Calculated properties

| formula | symmetry | system | method | remark | result |
|---|---|---|---|---|---|
| the gas-phase reaction MoHCl4 → MoCl3 + HCl | - | - | CCSD(T)//PBE0-D3(BJ) | not checked against measurements; the program warned about an electronic state; the products need a change of spin | enthalpy of activation at 298 K (one step) 110.3 kJ/mol |
| amorphous In-Ga-Zn oxide (In:Ga:Zn = 1:3:2) | - | O atom (neighbours Ga at 1.84 Å (which has 3 O), Zn at 1.94 Å (4 O), In at 2.07 Å (5 O); 2.95 Å from the defect) at an O vacancy holding one H (charge 0; as H on metal; the missing O was bonded to 3 Ga; nearest metals Ga at 1.8 Å, Ga at 1.8 Å, Ga at 2.0 Å, Ga at 3.5 Å and Zn at 3.5 Å) | HSE06 on r²SCAN geometries | a learned potential made the glass; it may ionize in a larger cell; this form is never the stable one in HSE06 | Ns↑ − Ns↓ in the atom's PAW sphere 0.006 electrons; on-site p spin magnetisation within the PAW radius 0.041 electrons |
| splitting of chemisorbed AlClI into adsorbed AlCl and an iodine adatom on Al-terminated Al₃Ta(110) | - | - | harmonic transition-state theory on rev-vdW-DF2 | this method missed its lab check on barriers | log10 kf(200 °C) in s⁻¹ 6.5; log10 kf(300 °C) in s⁻¹ 7.6; log10 kf(400 °C) in s⁻¹ 8.3; base-10 logarithm of the per-site reverse rate constant in s⁻¹ at 300 °C and unit coverages 11.1 |
| a free-standing (010) film of 6 cation layers cut from polar orthorhombic (Pca21) Hf0.5Zr0.5O2 | - | polar axis c, Hf and Zr in alternate planes, with 1 × (3 O replaced by 2 N) on each face per 27 Å² cell | r²SCAN+rVV10 | not checked against measurements | average net cation charge from Bader analysis in cation layer 1, counted from the termination with the higher vacuum level 2.45 e; average net cation charge from Bader analysis in cation layer 2, counted from the termination with the higher vacuum level 2.57 e; average net cation charge from Bader analysis in cation layer 3, counted from the termination with the higher vacuum level 2.67 e; average net cation charge from Bader analysis in cation layer 4, counted from the termination with the higher vacuum level 2.67 e; average net cation charge from Bader analysis in cation layer 5, counted from the termination with the higher vacuum level 2.58 e; average net cation charge from Bader analysis in cation layer 6, counted from the termination with the higher vacuum level 2.38 e |
| amorphous In-Ga-Zn oxide (In:Ga:Zn = 3:2:1) | - | O atom (bonded to 2 In and 1 Zn at 2.06 to 2.08 Å), defect-free, quenched sample 1 | DFT-r2SCAN | such values missed their lab check; a learned potential made the glass | C_Q(¹⁷O) 4.57 MHz; η (EFG) 0.81 |
| Zr | P63/mmc | Mg on Zr's site at the I2 stacking fault on (0001) | RPBE on r²SCAN geometries | not checked against measurements | E_seg at the site nearest the fault plane, negative for binding -0.044 eV; segregation energy at the lowest-energy site near the fault (negative = bound) -0.086 eV |
| amorphous In-Zn oxide (In:Zn = 1:5) | - | Zn atom (bonded to 4 O at 1.87 to 2.08 Å), defect-free, quenched sample 1 | LAK on r²SCAN geometries | such values missed their lab check; a learned potential made the glass | ⁶⁷Zn NQCC (C_Q) 27.1 MHz |
| EtOH adsorbed on Mo(110), with half a layer of O in threefold hollows (2×1) | - | coverage 0.89 per nm², intact | rev-vdW-DF2 | - | shortest adsorbate–surface O–Mo distance 2.38 Å |
| gas-phase ion-pair formation e⁻ + InCl2(dmae) → InCl2⁻ + dmae⁺ (rearranged) + e⁻ | - | dmae: 2-dimethylaminoethoxo | B2GP-PLYP-D3(BJ)//ωB97X-D3(BJ) | not checked against measurements | thermodynamic threshold (T = 0 K) 5.55 eV |
| SiO₂ in non-crystalline form | - | one CO2 molecule, at one cell's bottleneck, in a ring of 8 Si and 8 O atoms, centred 2.31 Å from the nearest atom of the undisturbed glass, closest contact C to O 2.62 Å | PBE0-D3(BJ) on r²SCAN+rVV10 geometries | not checked against measurements; a learned potential made the glass | permeation energy barrier ΔE_perm (top of the easiest pathway through the glass, with the free gas as zero) 0.88 eV; overall diffusion barrier along the optimal minimum-energy path (MEP) through the glass, referenced to the lowest-energy site 1.23 eV |
| an extra Na atom in hydrogenated amorphous silicon carbonitride (SiCN:H) with 39% H | - | charge 0, mean over cells' lowest sites | DD-PBE0 on r²SCAN geometries | not checked against measurements; the glass is a bond-switching model; charge or spin leaves the guest in some cells; the glass settled further in some cells | solution energy referenced to the isolated Na atom -0.31 eV |
| clean (101̄0) facet of GaN | - | etch step Br2(g) → Br (on 1 Ga) + Br (on 1 N) (Br2 breaking its Br-Br bond), 0.99 nm² cell | RPBE//r²SCAN+rVV10 | not checked against measurements | adsorption energy E_ads before reaction (negative = exothermic) -0.67 eV; reaction energy from separated reactants to product -1.11 eV |
| aqueous Si–O hydrolysis (cluster: Si(OH)F₂-OSiH₃, model for: SiO₂, reagent: H2O, assisting species: NH₃) | - | 3 further explicit waters, etchant at 1 mol/L, associative path | ωB97M-V/C-PCM//B3LYP-D4 | this method missed its lab check | Gibbs free energy of activation ΔG‡ at 25 °C for the greatest climb from the reactants or any previously reached minimum 58.6 kJ/mol; log10(k_Eyring/s⁻¹) per bond at 25 °C with 1 mol/L etchant 2.5 |
| bare α-Al2O3(0001) | - | recoil ejection of O from the surface, kick along the outward normal to the O atom, which has 3 O-Al bonds to the surface and lies 0.14 Å below the highest atom, 1.37 nm² cell at 0 K | r²SCAN+rVV10 on r²SCAN geometries | not checked against measurements | energy to remove a neutral O atom to infinity without relaxation 9.49 eV |
| peroxide state of self-trapped holes (charge +2) in amorphous Ga-Zn oxide with cation ratio Ga:Zn = 5:1 | - | on atoms within a few Å of an O site at the top of the valence band, originally bonded to Ga at 1.88 Å, Ga at 1.91 Å, Zn at 1.92 Å | DD-PBE0 | a learned potential made the glass; not checked against measurements, and a related check on crystals missed; a single hole may be bound too weakly; one site in one model | effective electron correlation energy (U) -0.93 eV |
| a-Al₂O₃/a-InGa₃Zn₂O₈ stack | - | O atom (bonded to 3 Al at 1.77 to 2.01 Å; 4.1 Å from the defect's centre; 4.1 Å into the amorphous Al2O3 from the interface) at an O vacancy (charge +2; 5.2 Å into the amorphous Al2O3 from the interface) in a stack | r²SCAN ΔSCF on HSE06 geometries | atoms' shifts narrowly missed their lab check; one small model of the interface | ΔEB(O 1s) relative to the same atom in the defect-free system 1.94 eV |
| bare (0001)-oriented β-Si₃N₄ surface | - | band of the C-H stretch of CH2 bonded to C and N (the highest in wavenumber of 3 such; 2 modes per cell) at the reacting site after the step Hf(NEtMe)4 → Hf(NEtMe)3* + NEtMe*, 1.5 nm² cell | r²SCAN+rVV10 | not checked against measurements; the product may have lower forms | IR intensity per cell from the dynamic dipole normal to the surface 0.8 km/mol |
| wurtzite-phase AlN(0001) layer between two tungsten (110) contacts held at the same potential | - | 8 cation planes thick, bcc W strained to fit the film, abrupt single-domain model, polarized from bottom to top, with one N moved from the film's outermost layer into the electrode at the bottom interface, one per 42 Å², neutral cell | RPBE on r²SCAN+rVV10 geometries | not checked against measurements | film-to-electrode N transfer energy ΔE 3.57 eV |
| the gas-phase reaction Te(iPr)Cl → TeCl + iPr | - | - | a collision-limit estimate on ωB97M(2)//PBE0-D3(BJ) | not checked against measurements; spin-orbit coupling is treated only roughly | log10(k∞,max/s⁻¹) at 200 °C -5.2; log10(k∞,max/s⁻¹) at 300 °C -1.1; log10(k∞,max/s⁻¹) at 400 °C 1.8 |
| gas-phase reaction Mo(CO)5 + C6H5OH → MoH(OC6H5)(CO)5 | - | second reactant: a molecular model of a phenolic hydroxyl; surface modeled: an oxidised carbon mask, or a resist | ωB97X-D3(BJ) | the product's new H bridges the metal and a ligand's carbon | ΔrS(298 K, 1 bar) -166.5 J/(mol K); ΔZPE_rxn -7.4 kJ/mol |
| free-standing (110) slab of polar orthorhombic (Pca21) HfO₂ with 8 cation layers | - | polar axis c, with 1 × (O replaced by 2 Cl) on each face per 36 Å² cell | PBEsol on r²SCAN+rVV10 geometries | not checked against measurements | E_surf (mean of both faces, relative to the crystal and free HCl and H2O at 0 K) 0.60 J m⁻²; energy with respect to the bulk monoclinic (P21/c) phase and isolated HCl and H₂O molecules at 0 K 231.1 meV per cation; energy of the parent bulk crystal relative to the bulk monoclinic (P21/c) phase 60.0 meV per cation; reaction energy ΔEr of the pristine film with HCl, releasing H₂O, per O replaced by 2 Cl (negative if favourable) -2.462 eV; absolute electrostatic potential energy difference between the vacuum regions on either side of the slab 0.01 eV |
| gas-phase bond fission of CClI₃ yielding CClI₂ + I | - | - | CCSD(T)//ωB97X-D3(BJ) | not checked against measurements | bond dissociation energy (BDE) at 0 K 1.58 eV |
| reaction cyclo[CH2CH2CH2CHCH]* → cyclo[CH2CH2CHCHCH]* + H* on N-terminated ε-TaN(10-11) | - | - | rev-vdW-DF2 | - | d(C–H) at the transition state for the bond being cleaved 1.74 Å; absolute value of the transition-state imaginary frequency, frozen slab 926 1/cm; net adsorbate charge at the transition state from Bader analysis -1.05 e; ZPE correction to the forward barrier -0.15 eV |
| amorphous In-Ga-Zn-O (In:Ga:Zn = 1:3:6) | - | Zn atom (bonded to 4 O at 1.94 to 2.09 Å), defect-free, quenched sample 3 | DFT-r2SCAN | such values missed their lab check; a learned potential made the glass | ⁶⁷Zn NQCC (C_Q) 13.3 MHz; η (EFG) 0.69 |
| low-density amorphous structure of InGaZnO₄ at 5.24 grams per cubic centimetre | - | Ga atom (bonded to 4 O; 3.81 Å from the defect) at an O vacancy holding one H (charge -1; as H on metal; the missing O was bonded to 2 Ga and 2 Zn; nearest metals Ga at 1.8 Å, Zn at 2.5 Å, Ga at 2.9 Å, In at 3.3 Å and Zn at 3.5 Å) | LAK on r²SCAN geometries | such values missed their lab check; a learned potential made the glass; it may ionize in a larger cell; metals trap two of the electrons, and in HSE06 such forms are almost never as stable as charge +1; includes a lasting rearrangement of the glass | ⁷¹Ga quadrupole coupling constant (C_Q) 16.8 MHz |
| silyl-transfer reaction Al(CH₃)₂Cl + SiHCl₃ → Al(SiCl₃)(CH₃)Cl + CH₄ in the gas phase | - | - | transition-state theory with Eckart tunneling on r²SCAN-D4//ωB97X-D3(BJ) | not checked against measurements | log10 k_HPL at 100 °C (k in cm³/molecule/s) -29.8; log10 k_HPL at 200 °C (k in cm³/molecule/s) -26.7; log10 k_HPL at 300 °C (k in cm³/molecule/s) -24.7; log10 k_HPL at 400 °C (k in cm³/molecule/s) -23.2 |
| (112̄0) face of alpha-AlF₃ | - | reaction Al* + 3 F* + CO(g) → Al vacancy + AlF3(CO)(g) at a top Al atom (originally bonded to 5 F), 1.39 nm² cell | rev-vdW-DF2//r²SCAN+rVV10 | not checked against measurements | overall energy of reaction per atom etched 2.88 eV |
| fluorinated bixbyite In₂O₃(111) with 3.4 F/nm² | - | reaction In* + 3 F* + 2 PMe3(g) → In vacancy + InF3(PMe3)2(g) at a top In atom (originally bonded to 3 O and 3 F), 1.78 nm² cell | RPBE//r²SCAN+rVV10 | not checked against measurements | overall energy of reaction per atom etched 1.94 eV |
| Cu substituting for Si at the Σ5 (310)[001] symmetric tilt grain boundary in fluorite CoSi2 | - | 1.12 solute atoms per nm² | RPBE | not checked against measurements; a lower structure may exist | segregation energy relative to the equivalent site in bulk CoSi₂ (negative if bound), most stable site -1.04 eV |
| gas-phase dissociative ionization e⁻ + EtSH → CH3CH2S⁺ (rearranged) + H + 2 e⁻ | - | parent molecule: ethanethiol | CCSD(T)//ωB97X-D3(BJ) | not checked against measurements | thermodynamic threshold (T = 0 K) 10.89 eV |
| aqueous cleavage of the Si-O bond of Si(C3H7)(OH)2-OSiH3 (a cluster model of a low-k film or a silane's monolayer) by water (helped by H3PO4) | - | 3 further explicit waters, etchant at 1 mol/L, associative path | r²SCAN-D4/SMD//B3LYP-D4 | this method missed its lab check | Gibbs free energy of activation ΔG‡ at 25 °C for the greatest climb from the reactants or any previously reached minimum 86.5 kJ/mol; log10(k_Eyring/s⁻¹) per bond at 25 °C with 1 mol/L etchant -2.4 |
| 5-layer-thick WSe₂ film stacked AbA-BcB-AbA-CaC-AbA | - | sites lettered from the bottom, anions in capitals | rev-vdW-DF2 with spin-orbit coupling | not checked against measurements | theoretical bandgap 0.89 eV |